{"formula": "Sn4S3Se4Te", "sg": "Pm", "case": "neutral v_Sn (next to 4 S and 2 Se), 24-site supercell", "xc": "HISS+SOC", "theoretical largest gap near EF [eV]": 0.675, "theoretical electronic gap between occupied and empty levels [eV]": 0.675}
{"formula": "Hf3Mn2Ag", "sg": "P4/mmm", "case": "Zn_Ag, site fraction 1/4", "xc": "vdW-DF2", "DOS near EF (about ±0.4 eV) [states/eV per atom]": 0.883}
{"formula": "TaNb2Mn3", "sg": "P4/mmm", "xc": "HSE06", "DOS near EF (about ±0.2 eV) [states/eV per atom]": 0.208}
{"formula": "Hf7ZrSi2C4", "sg": "Cm", "xc": "PET-MAD-S 1.6 (machine-learned potential)", "G_Hill [GPa]": 113.3, "Young's modulus (Voigt–Reuss–Hill average) [GPa]": 276.7, "Γ-point frequency of the computational cell's topmost phonon branch [cm⁻¹]": 606.5, "alloy formation enthalpy from the Cmcm parent compounds Zr4SiC2 and Hf4SiC2 [meV/atom]": 6.841, "Poisson's ratio νH in the Hill approximation": 0.221, "speed of sound (longitudinal, polycrystalline) [km s⁻¹]": 5.327}
{"formula": "Ti2MoCo", "sg": "P4/mmm", "xc": "MS-PBEl", "V/N [Å³ per atom]": 15}
{"formula": "AuTlSb", "sg": "Pna21", "case": "In_Tl (site 2 of 2), site fraction 1/8", "xc": "PET-OMat-S (machine-learned potential)", "substitutional energy [eV]": -0.1}
{"formula": "NiCuIn3", "sg": "P3m1", "case": "neutral Cu_Ni, 30-site supercell", "xc": "r²SCAN", "mean outward NN displacement Δr around the defect [angstrom]": 0.017, "largest atomic shift in the host crystal [angstrom]": 0.059}
{"formula": "TiS2", "sg": "I41/amd", "xc": "r2SCANh", "theoretical largest gap near EF [eV]": 0.266, "theoretical electronic gap between occupied and empty levels [eV]": 0.266, "observed": "TiS2 (1T, P-3m1): band gap = 0.17 eV"}
{"formula": "ZrTiI4", "sg": "Cm", "case": "sheet, 3 layers", "xc": "r2SCAN+D3(BJ)", "theoretical band-gap energy [eV]": 0.2}
{"formula": "rhombohedral Mn5Al8", "case": "Mg_Mn (next to 6 Al and 6 Mn), site fraction 1/10", "xc": "PBEsol", "remark": "doubtful", "DOS near EF (about ±0.4 eV) [states/eV per atom]": 0.598, "spin polarisation of the electronic states near the Fermi level [%]": -18.95, "M_tot per cell [Bohr magnetons]": 6.016, "maximum spin magnetic moment on a single atom [Bohr magnetons]": 1.685}
{"formula": "IrSn", "sg": "P-3m1", "case": "Sb substituting for Ir, 1 in 18", "xc": "r²SCAN", "DOS near EF (about ±0.4 eV) [states/eV per atom]": 0.413}
{"formula": "Sr2MgTeO6", "sg": "C2/m", "xc": "r²SCAN", "cell parameter a [angstrom]": 9.693, "unit cell dimension b [angstrom]": 5.596, "cell length c [angstrom]": 5.630}
{"formula": "HfZrS3Te", "sg": "P2/m", "case": "Sb_Hf (4-fold site), site fraction 1/4", "xc": "HSE06+D3(BJ)", "remark": "doubtful: it includes the strain energy of another functional's geometry", "substitutional energy [eV]": 4.3}
{"formula": "CdAs2", "sg": "I4122", "case": "Au substituting for Cd, 1 in 8", "xc": "PBEsol", "theoretical electronic gap between occupied and empty levels [eV]": 0.000}
{"formula": "SrMgSe2(11-20) surface", "sg": "R-3m", "case": "10.3 Å thick layer", "xc": "HSE06", "CBM depth below vacuum [eV]": 2.4}
{"formula": "Cu2HgSiS4", "sg": "I-42m", "xc": "PBEsol", "V/N [Å³ per atom]": 19}